DFT results

| Compound | Symmetry | Method | Result |
|---|---|---|---|
| tetragonal TaZr2N3 | I4/mmm, tetragonal | DFT (r2SCAN) | density ρ 9.72 g/cm³; signed distance to the hull of all other phases (positive above) 150 meV atom⁻¹; E_coh 7.22 eV/atom; total density of states (TDOS) at EF 0.35 per eV per atom |
| tetragonal NiGe2O6 | P42/mnm, tetragonal | DFT (r2SCAN) | density ρ 6.08 g/cm³; signed distance to the hull of all other phases (positive above) 48 meV atom⁻¹; E_coh 4.74 eV/atom |
| monoclinic Mn3O8Te2 | C2, monoclinic | r2SCAN+U+rVV10 | density ρ 5.18 g/cm³ |
| orthorhombic CuFe3BaAs3 | Pccm, orthorhombic | DFT (r2SCAN) | density ρ 6.56 g/cm³; signed distance to the hull of all other phases (positive above) 64 meV atom⁻¹; E_coh 3.96 eV/atom; total density of states (TDOS) at EF 0.30 per eV per atom |
| rhombohedral InLa4RbSb2Te2 | R-3m, rhombohedral | r2SCAN+rVV10 | density ρ 5.61 g/cm³; signed distance to the hull of all other phases (positive above) 126 meV atom⁻¹; E_coh 4.45 eV/atom; total density of states (TDOS) at EF 0.40 per eV per atom |
| monoclinic PdBa2H4 | P21/c, monoclinic | r2SCAN+rVV10 | density ρ 5.15 g/cm³; signed distance to the hull of all other phases (positive above) 18 meV atom⁻¹; E_coh 3.23 eV/atom |
| orthorhombic MgB12C2 | - | DFT (r2SCAN) | density ρ 2.72 g/cm³; signed distance to the hull of all other phases (positive above) -37 meV atom⁻¹; E_coh 6.28 eV/atom |
| orthorhombic Ir2CsB2 | Fddd, orthorhombic | r2SCAN+rVV10 | density ρ 10.95 g/cm³; signed distance to the hull of all other phases (positive above) 274 meV atom⁻¹; E_coh 5.70 eV/atom; total density of states (TDOS) at EF 0.27 per eV per atom |